Calculated properties

In2NSb [R3m, rhombohedral] by HSE03 (remark: doubtful) → density of states within about 0.2 eV of the Fermi level 0.241 states/eV per atom, mean Fermi velocity 5.004 10⁵ m/s
PtAl3 [Pmmn, orthorhombic] by DFT (LDA) → density of states within about 0.2 eV of the Fermi level 0.410 states/eV per atom
SrYAg2 [P4/mmm], on the lattice of SrCaAg2 by MS-B86bl (remark: doubtful: the average over energy may be far from the value at the Fermi level itself, and can even change the other way) → density of states within about 0.2 eV of the Fermi level 0.871 states/eV per atom
Ag2AuIn [R3m, rhombohedral], at the lattice parameters of Ag2ZnIn by DFT-r2SCAN → density of states within about 0.2 eV of the Fermi level 0.309 states/eV per atom, Drude plasma energy (mean over directions) 7.201 eV, Drude plasma energy (in the basal plane) 7.346 eV, Drude plasma energy (along c) 6.902 eV, resistivity times mean free path, ρλ (mean over directions) 11.20 10⁻¹⁶ Ω m², resistivity times mean free path, ρλ (in the basal plane) 10.95 10⁻¹⁶ Ω m²
rock-salt ScSe [Fm-3m], -2% biaxial strain in the (001) plane by DFT-r2SCAN → density of states within about 0.2 eV of the Fermi level 0.572 states/eV per atom, mean Fermi velocity 6.837 10⁵ m/s, energy relative to the unstrained cell 12.85 meV/atom, mean in-plane stress, positive in tension -5.339 GPa
YHfIr2 [P4/mmm, tetragonal] by DFT-r2SCAN → density of states within about 0.2 eV of the Fermi level 0.556 states/eV per atom, mean Fermi velocity 4.044 10⁵ m/s, Drude plasma energy (mean over directions) 4.560 eV, Drude plasma energy (in the basal plane) 3.693 eV, Drude plasma energy (along c) 5.925 eV, resistivity times mean free path, ρλ (mean over directions) 13.66 10⁻¹⁶ Ω m²
Au2SnSb [R-3m, rhombohedral] by DFT (LDA) → density of states within about 0.2 eV of the Fermi level 0.450 states/eV per atom, mean Fermi velocity 10.25 10⁵ m/s
Y6Al2O [Fm-3m, cubic] by WC → density of states within about 0.2 eV of the Fermi level 0.814 states/eV per atom
TiNb2V [F-43m, cubic] by DFT (LDA) → density of states within about 0.2 eV of the Fermi level 1.964 states/eV per atom, mean Fermi velocity 3.472 10⁵ m/s, Drude plasma energy (mean over directions) 6.918 eV, resistivity times mean free path, ρλ (mean over directions) 4.133 10⁻¹⁶ Ω m²
CaCuO2 [P4/mmm], -0.8% biaxial strain in the (110) plane by DFT-r2SCAN → density of states within about 0.2 eV of the Fermi level 0.172 states/eV per atom, mean Fermi velocity 6.824 10⁵ m/s, Drude plasma energy (mean over directions) 4.389 eV, resistivity times mean free path, ρλ (mean over directions) 18.27 10⁻¹⁶ Ω m², energy relative to the unstrained cell 1.350 meV/atom, mean in-plane stress, positive in tension -2.383 GPa
HfNbC [R3m], on the lattice of TiNbC by DFT-r2SCAN → density of states within about 0.2 eV of the Fermi level 0.597 states/eV per atom, mean Fermi velocity 4.178 10⁵ m/s, Drude plasma energy (mean over directions) 5.025 eV, Drude plasma energy (in the basal plane) 4.797 eV, Drude plasma energy (along c) 5.453 eV, resistivity times mean free path, ρλ (mean over directions) 9.898 10⁻¹⁶ Ω m²
La3SnO [Imm2, orthorhombic] by SG4 → density of states within about 0.2 eV of the Fermi level 0.832 states/eV per atom
NbAu [P2_1/m, monoclinic] by BEEF-vdW → density of states within about 0.2 eV of the Fermi level 0.867 states/eV per atom, mean Fermi velocity 4.635 10⁵ m/s
LaIn3 [I4/mmm] by mBEEF → density of states within about 0.2 eV of the Fermi level 0.687 states/eV per atom, mean Fermi velocity 5.891 10⁵ m/s
TaRuN2 [Pmm2, orthorhombic] by optPBE-vdW → density of states within about 0.2 eV of the Fermi level 0.379 states/eV per atom, mean Fermi velocity 4.077 10⁵ m/s, Drude plasma energy (mean over directions) 4.141 eV, resistivity times mean free path, ρλ (mean over directions) 13.81 10⁻¹⁶ Ω m²
LaAuZnGa2 [I-4m2, tetragonal], at the lattice parameters of LaCuZnGa2 by HSE12+SOC → density of states within about 0.2 eV of the Fermi level 0.268 states/eV per atom
LaIrAl3 [I4mm], on the lattice of LaIrGa3 by DFT-HSE06 → density of states within about 0.2 eV of the Fermi level 0.528 states/eV per atom
Mg3Lu [Fm-3m] by DFT-r2SCAN → density of states within about 0.2 eV of the Fermi level 0.420 states/eV per atom, mean Fermi velocity 7.866 10⁵ m/s
TiPd2Zn [I4/mmm, tetragonal] by revTPSS → density of states within about 0.2 eV of the Fermi level 0.659 states/eV per atom, mean Fermi velocity 1.731 10⁵ m/s
Ti2SSe3 [Pm] by LDA (VWN) → density of states within about 0.2 eV of the Fermi level 0.292 states/eV per atom
LaAuSn [P6_3mc, hexagonal] by DFT (LDA) (remark: doubtful: the average over energy may be far from the value at the Fermi level itself, and can even change the other way) → density of states within about 0.2 eV of the Fermi level 0.268 states/eV per atom
alpha-Sn by mBEEF → density of states within about 0.2 eV of the Fermi level 0.045 states/eV per atom
LaHf2Al4 [I4/mmm, tetragonal], at the lattice parameters of LaNb2Al4 by OFR2 → density of states within about 0.2 eV of the Fermi level 0.888 states/eV per atom
PbGe3 [P-4m2, tetragonal], at the lattice parameters of SnGe3 by DFT-PBEsol → density of states within about 0.2 eV of the Fermi level 0.098 states/eV per atom